GaPb2Sn2 (P2/c), (100) surface, 18.3 Å film by LDA => work function 4.01 eV
Au1 Cu1 In8(010) (C222, #21), film thickness 17.9 Å by GGA-PBEsol => work function 3.97 eV
Mo1 O6 W1 (Amm2, #38), freestanding sheet, 2-layer by LDA (remark: doubtful) => work function 8.29 eV
β-thallium(111), film thickness 9.2 Å by GGA-PBEsol => work function 3.44 eV [expt.: Tl (β, Im-3m): work function 3.78 eV (polycrystal, 533 K, photoemission)]
Ga1 Sn1, film with its surfaces parallel to the (100) planes, approx. thickness 11 Å, Pb instead of the outermost Sn by r²SCAN => work function 4.00 eV
Pd1 Pt1 Si2(010) (P21/m, #11), film thickness 5.3 Å by GGA-PBEsol => work function 4.77 eV
Co2 Ge1 Si1(100) (P21, #4), film thickness 13.6 Å by PW91 => work function 4.41 eV
Al12 W1(001) (Im-3, #204), film thickness 11.4 Å by GGA-PBE => work function 4.05 eV